## second transition state in the aqueous oxidation of the Ge-Si bond of Ge(OSiH3)2(SiH3)-SiH3 (a cluster model of SiGe under its native oxide) by H2O2, 3 further explicit waters, etchant at 1 mol/L, multistep oxidation; at this point: Ge-O forms, O-O breaks and 2 H transfers
ωB97M-V/SMD//B3LYP-D4 results
Ge-Si Wiberg bond order (bond to the leaving group): 0.18
IAO charge on the central Ge atom: 0.50 e
IAO charge on the leaving Si: 0.93 e
Wiberg bond index of the forming Ge–O bond: 0.07

## monoclinic (P21/c) ZrO2 with La on 6.25% of the cation sites, Y on 6.25% of the cation sites and compensating vacancies on 3.12% of the O sites, stress-free, one quasi-random Zr28La2Y2O62 cell
r2SCAN+rVV10 results
cell angle beta: 97.6 deg
V per cation: 35.83 Å³

## gaseous 2,3-dimethyl-1,3-butadiene (dmbd), C atom (bonded to 2 H and C; one of 2 alike), isolated molecule
HSE06 ΔSCF on r2SCAN+rVV10 geometries results
C 1s binding energy (referenced to the vacuum level, calibrated to one measured line): 289.69 eV
carbon 1s core-electron binding energy shift (ΔCEBE) from C bonded to 4 H in gaseous CH4: -1.15 eV

## monolayer of SnTe isostructural with SnS, at -2% strain along the zigzag axis with the other axis held, relaxed from a polar start
DFT (LDA) results
remark: not checked against measurements; it has no polar well
calculated bandgap: 0.28 eV

## amorphous Al2O3 surface bearing 7.2 OH groups per nm², reaction Mo(CO)6 → Mo(CO)5* + CO at a full inhibitor layer of methanesulfonic acid (bound by MeSO3H + OH* → CH3SO3* + H2O; 3.6 per nm²), less one molecule per cell,, 1.11 nm² cell, gas at 10 Pa
transition-state theory on HSE06-D3(BJ)//r2SCAN+rVV10 results
remark: not checked against measurements; from a constrained structure, not a true saddle; one patch of a glass that a learned potential made; the slab has a lower form; with estimated vibrations
log10 of the rate constant from the adsorbed state in s⁻¹ at 250 °C: -4.5

## Zn2Lu (Imma, #74), r2SCAN structure, axes a < b < c
r2SCAN + Boltzmann transport with a constant relaxation time results
remark: this method missed its lab check on Hall coefficients for a constant mean free path
ordinary RH (B ∥ a, B → 0, 295 K): -1.14 ×10⁻¹⁰ m³/C
ordinary RH at 295 K (H ∥ b, low-field limit, negative if electron-like): 6.06 ×10⁻¹⁰ m³/C
low-field ordinary Hall coeff. (295 K, B ∥ c, n-type negative): 1.24 ×10⁻¹⁰ m³/C
ordinary ⟨RH⟩ (295 K, B → 0, orientation average): 2.05 ×10⁻¹⁰ m³/C

## tetragonal TiPbO3, substitutional W impurity at the Pb site (W_Pb)
r2SCAN with HSE06 band edges results
remark: such peaks were too low in GaN
luminescence peak if a centre of charge +2 captures a hole radiatively: 0.90 eV

## an extra K atom in amorphous MgAl2O4, charge +1, mean over cells
PBEsol on r2SCAN geometries results
remark: not checked against measurements; a learned potential made the glass; a lower path may be missing
effective migration barrier over 10 Å, measured from the lowest site: 3.33 eV

## amorphous In-Ga-Zn oxide (In:Ga:Zn = 2:1:2), O atom (of a hydroxyl; neighbours Ga at 2.04 Å (which has 5 O), Ga at 2.07 Å (5 O), Zn at 2.13 Å (5 O); H at 0.974 Å; 0.97 Å from the defect) at interstitial H (charge +1; as a hydroxyl; nearest metals Ga at 2.3 Å, Zn at 2.4 Å, Ga at 2.5 Å, Ga at 2.9 Å and In at 3.3 Å), 1 eV broadening, energy scale calibrated to ZnO's measured peak
r2SCAN with half a core hole results
remark: not checked against measurements; a learned potential made the glass; includes a lasting rearrangement of the glass
maximum cross-section σ_max of the 1st of 3 O K-edge absorption peaks: 1.55 Mb
O K-edge absorption cross section at the 2nd of 3 peaks: 1.00 Mb
O K-edge XANES peak cross-section (peak 3 of 3): 0.76 Mb

## amorphous TiO2 with 4.1 OH per nm², reaction butanal → butanal* (bound by its C and its O), 1.46 nm² cell, gas at 10 Pa
transition-state theory on optB88-vdW//r2SCAN+rVV10 results
remark: r2SCAN+rVV10 missed its lab check on sticking probabilities; one patch of a glass that a learned potential made; with estimated vibrations
log10 of the rate constant from the adsorbed state in s⁻¹ at 250 °C: 7.0

## the reaction Al(CH3)3* + RhCl(CO)2* → Al(CH3)3Cl* + Rh(CO)2* on Al/Rh-terminated RhAl(110)
rev-vdW-DF2 results
breaking Rh-Cl bond distance at the TS: 3.00 Å
Al···Cl distance in the TS geometry (bond making): 3.36 Å
absolute value of the transition-state imaginary frequency, frozen slab: 33 cm⁻¹
net QTAIM charge on the adsorbate in the transition state: -1.25 e
ZPVE correction to the forward barrier height: -0.01 eV

## ferroelectric t-PbTiO3(001) (P4mm) between (001)-oriented silver plates with no voltage across them, 17 cation planes thick, ending in PbO, fcc Ag strained to fit the film, abrupt single-domain model
PBEsol with a finer k-mesh on r2SCAN+rVV10 geometries results
remark: the same calculation in HSE06 missed its lab check; the electrode is strained by up to 5.0%; sensitive to the k-mesh; a band edge is near the Fermi level in r2SCAN+rVV10, so carriers may spill into the film
electron barrier height for polarization directed away from the interface: 1.48 eV
electron barrier height for polarization directed toward the interface: 0.08 eV
hole SBH at the interface on the tail side of the polarization vector: 0.14 eV
p-type Schottky barrier with polarisation pointing towards the interface: 1.54 eV

## aqueous cleavage of the Si-As bond of SiH2(OH)-AsH2 (a cluster model of arsenic-doped silicon) by HF, 3 further explicit waters, etchant at 1 mol/L, associative path
r2SCAN-D4/SMD//B3LYP-D4 results
remark: this method missed its lab check
Gibbs free energy of the reactant complex relative to the separated reactants at 25 °C: 20.3 kJ mol⁻¹
free energy of TS1 with respect to the isolated reactants at 25 °C (Si–F formation with 2 H transfers): 48.3 kJ mol⁻¹
G(adduct intermediate) − G(separated reactants) at 25 °C: 39.4 kJ mol⁻¹
ΔG(separated reactants → TS2) for Si–As bond cleavage with 2 transfers of H at 25 °C: 44.1 kJ mol⁻¹
Gibbs energy ΔG of the post-reactive complex relative to the reactants at infinite separation (25 °C): -61.9 kJ mol⁻¹

## pristine Mo(110), bis(ethylcyclopentadienyl)ruthenium adsorbed on a full inhibitor layer of bis(dimethylamino)dimethylsilane (bound by SiMe2(NMe2)2 → SiC6H17N2* + ½ H2; 2.0 per nm²), 1.54 nm² cell, gas at 10 Pa
transition-state theory on r2SCAN+rVV10 results
remark: not checked against measurements; with estimated vibrations
log10 of the equilibrium fractional coverage by the intact molecule at 250 °C, ignoring reactions: -7.6

## zinc-blende GaSb, substitutional Zr impurity at the Ga site (Zr_Ga)
DFT-HSE06 results
remark: an unsure finite-size correction; spin-orbit coupling matters here, and is left out; less sure for a partly filled d or f shell; this method missed its lab check
donor level (+/0) above Ev: 0.35 eV
donor level (+/0) below Ec: 0.53 eV
acceptor level (0/−) above Ev: 0.71 eV
acceptor level (0/−) below Ec: 0.17 eV

## N_O defect in a-In-Ga-Zn-O with a cation ratio of In:Ga:Zn = 1:2:1, at an O site originally bonded to Ga at 1.84 Å, Ga at 1.87 Å, Zn at 2.33 Å
HSE06 (relaxed in HSE06) results
remark: a learned potential made the glass; not checked against measurements, and a related check on crystals missed; one site in one model
effective correlation energy U_eff: 0.46 eV